Computed values

MACE-MPA-0 (machine-learned potential) predicts that CaTiN2O8 [C2/m] has an energy of formation of -1.34 eV per atom.
RPA@r2SCAN predicts that V6WFe [Amm2, #38] (remark: doubtful: it includes the strain energy of another functional's geometry) has an energy of formation of -0.05 eV per atom.
r2SCAN-L predicts that SrCaPd2Sn4Si2 [C2, #5] (remark: doubtful: it includes the strain energy of another functional's geometry) has an energy of formation of -0.30 eV per atom.
r²SCAN gives BaCrF6 [R-3m, #166] (spin-polarized, FM) an energy of formation of -3.36 eV per atom.
r²SCAN predicts that Be3HgS4 [P-43m, #215] has an energy of formation of -0.88 eV per atom.
PET-OMat-S (machine-learned potential) gives ZrVN2 [P3m1, #156] an energy of formation of -1.36 eV per atom.
PBEsol+D3(BJ) gives C20H18 [C2, #5] (remark: doubtful: it includes the strain energy of another functional's geometry) an energy of formation of 0.00 eV per atom.
r2SCAN-L predicts that TaW5Mo4 [P4/mmm, #123] (remark: doubtful: it includes the strain energy of another functional's geometry) has an energy of formation of -0.04 eV per atom.
LDA predicts that YIrFeB2 [I-4m2, #119] has an energy of formation of -0.63 eV per atom.
RPA@r2SCAN gives PtCuGaCd [F-43m, #216] an energy of formation of -0.26 eV per atom.
mBEEF predicts that Sn2Pb3Se3Te2 [R-3m, #166] (remark: doubtful: it includes the strain energy of another functional's geometry) has an energy of formation of -0.38 eV per atom.
LDA predicts that CoNi3Si2 [P-6m2, #187] (remark: doubtful: it includes the strain energy of another functional's geometry) has an energy of formation of -0.56 eV per atom.
MACE-MPA-0 (machine-learned potential) predicts that Be2PbS3 [P-3m1] has an energy of formation of -0.36 eV per atom.
GGA-PBEsol gives LaInCu2Te4 [P2/m, #10] an energy of formation of -0.51 eV per atom.
SevenNet-l3i5 (machine-learned potential) predicts that Y4CSn2 [I4/mmm] has an energy of formation of -0.69 eV per atom.
r²SCAN predicts that Pd4NiCuSn2 [Pmmm, #47] has an energy of formation of -0.34 eV per atom.
MS1 gives NbAuIn [P6_3/mmc, #194] an energy of formation of -0.11 eV per atom.
As measured, Bi2SeO5 (Aem2) has a formation enthalpy of -959.49 kJ/mol, or -1.2431 eV/atom (298.15 K, solution reaction calorimetry). r2SCAN+rVV10 predicts that alpha-Bi2SeO5 [Aem2] (remark: doubtful: it includes the strain energy of another functional's geometry) has an energy of formation of -1.26 eV per atom.
GGA-PBEsol predicts that Na2Te5 [C2/m] has an energy of formation of -0.36 eV per atom.
HSE06+D3(BJ) predicts that C6Al2Cl10N2Te4 [P-1, #2] (remark: doubtful: it includes the strain energy of another functional's geometry) has an energy of formation of -0.47 eV per atom.
r²SCAN gives KTcBr6 [R-3] (remark: doubtful: a missing or small moment may come from starting with too little spin, or none) an energy of formation of -0.86 eV per atom.
GGA-PBE predicts that ScMnCo [Amm2, #38] has an energy of formation of -0.25 eV per atom.
HSE06 predicts that OsP4 [C222_1, #20] has an energy of formation of -0.48 eV per atom.
SCAN+rVV10 gives TaFe6Ga [P4/mmm, #123] (remark: doubtful: it includes the strain energy of another functional's geometry) an energy of formation of -0.08 eV per atom.
LDA predicts that TiSiC2 [R3m, #160] (remark: doubtful: it includes the strain energy of another functional's geometry) has an energy of formation of -0.07 eV per atom.
HSE06 predicts that W2N3I3 [Pm] (remark: doubtful: it includes the strain energy of another functional's geometry) has an energy of formation of 0.03 eV per atom.
HSE06 gives Nb5Mo [Cmmm, #65] (remark: doubtful: it includes the strain energy of another functional's geometry) an energy of formation of -0.04 eV per atom.
GGA-PBEsol predicts that ZrSnSi6C4Ge4 [Amm2, #38] has an energy of formation of 0.22 eV per atom.
r2SCAN+rVV10 predicts that Ti2Ta2Ru2Co3Ni3 [R3m] (remark: doubtful: it includes the strain energy of another functional's geometry) has an energy of formation of -0.19 eV per atom.
LDA predicts that Cu5Hg [Cmmm] has an energy of formation of 0.06 eV per atom.
optB88-vdW gives CaZnSb2 [I4/mmm, #139] (remark: doubtful: it includes the strain energy of another functional's geometry) an energy of formation of -0.53 eV per atom.
GGA-PBEsol gives NiIr2Cu3 [Pmmm] an energy of formation of 0.11 eV per atom.